Crystal & Symmetry & Method & Result & experiment \\
\hline
alpha-Si$_3$N$_4$ & - & PBE & a-axis lattice constant 7.834 Å; unit cell dimension c 5.678 Å & a = 7.759, c = 5.613 Å (α) \\
Pb$_4$SO$_3$ & Pm & r2SCAN & calculated E$_g$ 1.70 eV & - \\